Calculated properties

Task: estimate the r²SCAN+U result for Ca3MoO6 [R3].
Answer: clamped-ion dielectric permittivity ε(∞) 4.13, min ω_opt(Γ) 165 cm^-1 and maximum zone-center phonon frequency with LO-TO splitting 781 cm^-1

Q: What does PBE0 give for ScGa2AlO6 [Pna21]?
A: The clamped-ion dielectric permittivity ε(∞) is 3.52, the min ω_opt(Γ) is 41 cm^-1 and the maximum zone-center phonon frequency with LO-TO splitting is 811 cm^-1.

Task: estimate the r²SCAN result for Ba3(AsO4)2 [R-3m].
Answer: clamped-ion dielectric permittivity ε(∞) 3.29, min ω_opt(Γ) 50 cm^-1 and maximum zone-center phonon frequency with LO-TO splitting 890 cm^-1

Task: estimate the r²SCAN result for Sb2Si2O7 [P-1].
Answer: clamped-ion dielectric permittivity ε(∞) 3.40, min ω_opt(Γ) 68 cm^-1 and maximum zone-center phonon frequency with LO-TO splitting 1173 cm^-1

Task: estimate the r²SCAN+U result for La2MoO6 [No. 142].
Answer: clamped-ion dielectric permittivity ε(∞) 4.21, min ω_opt(Γ) 50 cm^-1 and maximum zone-center phonon frequency with LO-TO splitting 917 cm^-1

Task: estimate the r²SCAN result for ordered CaHf0.5Zr0.5O3 [No. 146].
Answer: clamped-ion dielectric permittivity ε(∞) 4.07, min ω_opt(Γ) 170 cm^-1 and maximum zone-center phonon frequency with LO-TO splitting 784 cm^-1

Task: estimate the r²SCAN result for pyrochlore Sc2Si2O7.
Answer: clamped-ion dielectric permittivity ε(∞) 4.11, min ω_opt(Γ) -23 cm^-1 and maximum zone-center phonon frequency with LO-TO splitting 880 cm^-1

Q: What does HSE06, on the structure from r²SCAN give for La17GdO24Cl6 [No. 10]?
A: The clamped-ion dielectric permittivity ε(∞) is 3.73.

Task: estimate the HSE result for double perovskite Ca3WO6.
Answer: clamped-ion dielectric permittivity ε(∞) 3.79, min ω_opt(Γ) 77 cm^-1 and maximum zone-center phonon frequency with LO-TO splitting 830 cm^-1

Q: What does HSE06, on the structure from r²SCAN+U give for wolframite NiWO4?
A: The clamped-ion dielectric permittivity ε(∞) is 4.94.

Q: What does HSE give for SrTa2O6 [No. 60]?
A: The clamped-ion dielectric permittivity ε(∞) is 3.73, the min ω_opt(Γ) is 46 cm^-1 and the maximum zone-center phonon frequency with LO-TO splitting is 925 cm^-1.

Task: estimate the HSE06, on the structure from r²SCAN+U result for CaNdNiTaO6 [No. 4].
Answer: clamped-ion dielectric permittivity ε(∞) 4.26

Q: What does HSE give for SrScAlO4 [Pnma]?
A: The clamped-ion dielectric permittivity ε(∞) is 3.67, the min ω_opt(Γ) is 98 cm^-1 and the maximum zone-center phonon frequency with LO-TO splitting is 754 cm^-1.

Q: What does r²SCAN give for LaNbO4 [Cmc21]?
A: The clamped-ion dielectric permittivity ε(∞) is 5.01, the min ω_opt(Γ) is 13 cm^-1, the maximum zone-center phonon frequency with LO-TO splitting is 838 cm^-1 and the mean polar phonon frequency is 47 cm^-1.

Q: What does r²SCAN+U give for Ra3Mo2O9 [R-3c]?
A: The clamped-ion dielectric permittivity ε(∞) is 4.07, the min ω_opt(Γ) is 48 cm^-1 and the maximum zone-center phonon frequency with LO-TO splitting is 837 cm^-1.

Q: What does r²SCAN give for orthorhombic LaInO3 [No. 62]?
A: The clamped-ion dielectric permittivity ε(∞) is 4.48, the min ω_opt(Γ) is 75 cm^-1 and the maximum zone-center phonon frequency with LO-TO splitting is 611 cm^-1.